First-principles data

Q: What does PET-OMat-S (machine-learned potential) give for Mg2LaTaN4 (No. 119)?
A: The minimum optical phonon frequency ω_min at the Γ point (imaginary modes negative) is -222.9 cm⁻¹.

Q: What does WC give for HgZnS2 (No. 186)?
A: The E_form is -0.48 eV atom⁻¹.